Calculated properties

r²SCAN gives NbAu4 [I4/mmm] an Im ε_inter at ħω = 0.5 eV of 45, an Im ε_inter at ħω = 0.75 eV of 36, an Im ε_inter at ħω = 1 eV of 47, an Im ε_inter at ħω = 1.25 eV of 38, an Im ε_inter at ħω = 1.5 eV of 28 and an Im ε_inter at ħω = 2 eV of 14.

r²SCAN gives Y4SnGe2 [I-42d] a mean atoms-in-molecules (AIM) charge on Y of 1.60 e, a mean atoms-in-molecules (AIM) charge on Sn of -2.09 e and a mean atoms-in-molecules (AIM) charge on Ge of -2.15 e.

r²SCAN gives Ni5Zn6 [Immm] a reflectance at a wavelength of 450 nm of 40 %, a reflectance at a wavelength of 550 nm of 56 %, a reflectance at a wavelength of 633 nm of 63 % and a reflectance at a wavelength of 650 nm of 64 %.

r2SCAN+rVV10 predicts that Na2TlAg3Br6 [C2/m] has a density-of-states mass of conduction electrons of 1.0 m₀, a NC (300 K) of 2.6e+19 cm⁻³, an energy distance from the lowest conduction band to the next of 0.64 eV, an effective mass of holes of 0.57 m₀, a hole density-of-states effective mass of 1.3 m₀ and an effective valence band density of states (300 K) of 3.9e+19 cm⁻³.

r²SCAN predicts that Zr2Be17 [R-3m] has a number of 4d electrons per zirconium atom in filled states of 2.9 and a band center ε_4d − EF of occupied Zr states of -2.24 eV.

r²SCAN predicts that MnCuGaAl [Pmmm] has a number of 4p electrons per gallium atom in filled states of 2.6, a band center ε_4p − EF of occupied Ga states of -4.10 eV, a number of 3p electrons per aluminum atom in filled states of 2.4 and a band center ε_3p − EF of occupied Al states of -4.30 eV.

r²SCAN predicts that Cs4KMg3F12 [Im-3m] has a formation energy from the elements of -3.2 eV per atom.

r2SCAN shifted to the HSE06 gap gives K3NaTe2O8 [P-3m1] a n⊥c (λ = 589 nm) of 1.68 and an index of refraction along c at a wavelength of 589 nm of 1.72.

r²SCAN gives Ba2SrCaAg [P4/mmm] a number of 5p electrons per barium atom in filled states of 6.0, a band center ε_5p − EF of occupied Ba states of -14.62 eV, a number of 4d electrons per silver atom in filled states of 9.9 and a band center ε_4d − EF of occupied Ag states of -5.41 eV.

r²SCAN predicts that VW2Ru9 [P4/mmm] has a σ_abs/V for a small spherical nanoparticle in water at λ = 400–700 nm of 7.3 μm²/μm³ and a σ_abs/V for a small spherical nanoparticle in water at λ = 700–1350 nm of 2.5 μm²/μm³.

r²SCAN gives Rh2AgGa2 [P4/mbm] an unscreened plasma energy of the conduction electrons of 4.64 eV, an unscreened plasma energy (minimum over polarisation directions) of 4.49 eV, a lowest volume plasmon energy Ep of 13.75 eV, a plasmonic figure of merit −ε′/ε″ at 633 nm of 0.66, a solar absorptance αs (opaque) of 40 % and a T_lum (film thickness 10 nm) of 40 %.

r²SCAN predicts that Pt2RhIn [I-4m2] has a spontaneous magnetization of 0.18 T and an electron spin polarisation at εF of -39 %.